{"formula": "ordered Hf0.5Zr0.5C", "sg": "R-3m", "case": "(11-20) plane strained biaxially by +2.4%", "xc": "DFT-PBEsol", "electronic density of states near the Fermi level (within about 0.2 eV) [states/eV per atom]": 0.151, "average electron speed at the Fermi level [10⁵ m/s]": 5.915, "elastic strain energy [meV atom⁻¹]": 23.04, "half-trace of the in-plane stress tensor (compression negative) [GPa]": 11.92}
{"formula": "barium aluminum lead oxide BaAl2PbO6", "sg": "P4/mmm", "xc": "revPBE", "electronic density of states near the Fermi level (within about 0.2 eV) [states/eV per atom]": 0.633}
{"formula": "Cd3Se2Te", "sg": "P-3m1", "xc": "WC", "electronic density of states near the Fermi level (within about 0.2 eV) [states/eV per atom]": 0.214}
{"formula": "strontium ruthenium niobium oxide Sr2RuNbO6", "sg": "I4/m", "case": "(001) plane strained biaxially by -1.5%", "xc": "DFT (LDA)", "electronic density of states near the Fermi level (within about 0.2 eV) [states/eV per atom]": 0.395, "spin polarization near the Fermi level [%]": -53.76, "largest on-site spin moment [μ_B]": 0.481}
{"formula": "ThTc2Si2", "sg": "I4/mmm", "case": "+0.8% biaxial strain in the (001) plane", "xc": "r²SCAN+SOC", "electronic density of states near the Fermi level (within about 0.2 eV) [states/eV per atom]": 0.790, "half-trace of the in-plane stress tensor (compression negative) [GPa]": 1.199}
{"formula": "CaSi2", "sg": "P6/mmm", "case": "on the lattice of BaSi2", "xc": "DFT-PBE", "electronic density of states near the Fermi level (within about 0.2 eV) [states/eV per atom]": 0.616, "elastic tensor component C11 [GPa]": 4.92, "elastic tensor component C12 [GPa]": 72.30, "elastic tensor component C13 [GPa]": 7.46, "elastic tensor component C33 [GPa]": 19.99, "elastic tensor component C44 [GPa]": 4.60}
{"formula": "RbNbF3", "sg": "Pm-3m", "case": "+2.4% uniaxial strain along [110]", "xc": "DFT-PBE", "electronic density of states near the Fermi level (within about 0.2 eV) [states/eV per atom]": 1.224, "elastic strain energy [meV atom⁻¹]": -0.044, "uniaxial stress σ (positive in tension) [GPa]": -0.047}
{"formula": "B2 RuAl", "sg": "Pm-3m", "case": "at 12 GPa", "xc": "SCAN", "electronic density of states near the Fermi level (within about 0.2 eV) [states/eV per atom]": 0.707, "average electron speed at the Fermi level [10⁵ m/s]": 6.155}
{"formula": "HfV4C2N3", "sg": "R3m", "case": "at 8 GPa", "xc": "DFT-PBE", "electronic density of states near the Fermi level (within about 0.2 eV) [states/eV per atom]": 0.589}
{"formula": "LaFeSi", "sg": "P4/nmm", "case": "-4.5% uniaxial strain along [001], other dimensions held", "xc": "DFT-PBEsol", "electronic density of states near the Fermi level (within about 0.2 eV) [states/eV per atom]": 0.843, "elastic strain energy [meV atom⁻¹]": 10.23, "uniaxial stress σ (positive in tension) [GPa]": -4.258}
{"formula": "Mn-Cu-Al compound Mn2CuAl", "sg": "Pmmm", "xc": "r²SCAN+rVV10", "electronic density of states near the Fermi level (within about 0.2 eV) [states/eV per atom]": 0.609, "average electron speed at the Fermi level [10⁵ m/s]": 3.734, "spin polarization near the Fermi level [%]": -53.06, "largest on-site spin moment [μ_B]": 3.258}
{"formula": "Zr2HF", "sg": "P-4m2", "case": "at 6 GPa", "xc": "DFT-PBEsol", "electronic density of states near the Fermi level (within about 0.2 eV) [states/eV per atom]": 0.420}